Simulation summary

AlZr₃ in Pm-3m, C-vacancy pair (Cᵢ–v_Zr) by PBEsol (remark: not checked against measurements; probably only metastable against splitting into two defects) -> E_f − E_f,min for C sites, Zr-rich limit bounded by zero native defect formation energy 2.83 eV, E_f − E_f,min for C sites, Al-rich limit bounded by zero native defect formation energy 2.40 eV, E_f − E_f,min for C sites at mid-range chemical potentials 2.62 eV
Al3Hf in I4/mmm, interstitial C next to a vacancy of Al, vacancy on the 4d Al site, in a hole beside the vacant site, D022 structure by r2SCAN (remark: not checked against measurements) -> E_f − E_f,min for C sites, Al-rich limit bounded by zero native defect formation energy 2.48 eV, E_f − E_f,min for C sites, Hf-rich limit bounded by zero native defect formation energy 1.68 eV, E_f − E_f,min for C sites at mid-range chemical potentials 2.08 eV